First-principles data

Compound & Symmetry & Case & measured & Theory & Remark & Result \\
\hline
TiNbRu4Al2 & R-3m & neutral Nb-on-Al antisite, 32-atom cell & - & rev-vdW-DF2 & doubtful & DOS near EF (about ±0.4 eV) 0.293 states/eV per atom \\
monoclinic HfO2 & P21/c & neutral O vacancy (3-fold site), 24-atom cell & undoped HfO2 (monoclinic, P21/c): band gap = 5.7 eV & HSE06@PBE & - & theoretical maximum bandgap in the neighbourhood of the Fermi energy 3.574 eV; theoretical E_gap (HOMO-LUMO) 1.910 eV \\
SnGeSi & P3m1 & In substituting for Ge (next to 1 Ge and 3 Sn), 1 in 8 & - & PBEsol+D3(BJ) & - & DOS near EF (about ±0.4 eV) 0.119 states/eV per atom \\
RuIr3O8 & Cmmm & neutral O vacancy (site 2 of 3), 24-atom cell, from the pure elements & - & MACE-MPA-0 (machine-learned potential) & - & E_f 3.79 eV \\